DFT results

Formula  Method  Remark  Thermochemical threshold energy at 0 K [eV]
the gas-phase dissociative ionization e⁻ + Pd(allyl)F → PdF + allyl⁺ + 2 e⁻  PBE0-D3(BJ)//ωB97X-D3(BJ)  not checked against measurements  10.89
the gas-phase dissociative electron attachment e⁻ + BHMe2 → BHMe⁻ + CH3  PBE0-D3(BJ)//ωB97X-D3(BJ)  not checked against measurements  4.49